First-principles data

## In5IrCe (space group P4/mmm, no. 123)
r²SCAN results
In 5s PDOS per atom integrated over occupied states: 1.1
centre of gravity of the occupied In 5s states with respect to the Fermi energy: -5.74 eV
In 5p PDOS per atom integrated over occupied states: 1.9
centre of gravity of the occupied In 5p states with respect to the Fermi energy: -3.19 eV

## SnRa2 (space group Fm-3m, no. 225)
r²SCAN with spin–orbit coupling results
magnitude of the valence-band spin splitting: 0.00 meV
valence-band spin-splitting coefficient α: 0.00 eV Å
conduction-band spin splitting: 0.00 meV
linear spin-splitting coefficient of the conduction band: 0.00 eV Å

## BaHgSn2Br8 (space group P-1)
r²SCAN+rVV10 results
formation energy: -1.1 eV atom⁻¹

## Ir2Mg2Si (space group P4/mbm, no. 127)
r²SCAN results
density of states at the Fermi energy including spin-orbit interaction: 0.47 per eV per atom
cohesive energy with SOC: 4.74 eV atom⁻¹